Calculated properties

Compound  Space group  Functional  Remark  Excess enthalpy over a mechanical mixture of F-43m HfCoNiGa and F-43m ZrCoNiGa [meV/atom]
Hf2ZrCo3Ni3Ga3  Imm2  HSE06  doubtful: it includes the strain energy of another functional's geometry  -192.8
HfZr2Co3Ni3Ga3  Imm2  r2SCAN  doubtful: the cells may be in different spin or electronic states, so their differences needn't come from the stated change  -28.89